Calculated properties

Q: What does HSE06 hybrid DFT give for YBS3 in C2/m (+2.25% biaxial strain in the (001) plane) (remark: without LO-TO splitting)?
A: The highest zone-center phonon is 688 cm-1.

Q: What does r2SCAN+D3(BJ) give for elemental fluorine in Cmce (at 1 GPa) (remark: without LO-TO splitting)?
A: The highest zone-center phonon is 1019 cm-1.

Q: What does DFT (PBEsol) give for Mn₂Fe₃ in Fmmm (at 6 GPa) (remark: without LO-TO splitting)?
A: The highest zone-center phonon is 333 cm-1.

Q: What does DFT (PBEsol) give for Re₅Ga in Cmmm (+3% biaxial strain in the (100) plane) (remark: without LO-TO splitting)?
A: The highest zone-center phonon is 198 cm-1.